RbMg4Mn6O15 in Im-3m by r2SCAN+U -> mean net atomic charge of Rb from Bader analysis 0.89 e, mean net atomic charge of Mg from Bader analysis 1.76 e, mean net atomic charge of Mn from Bader analysis 1.89 e, mean net atomic charge of O from Bader analysis -1.28 e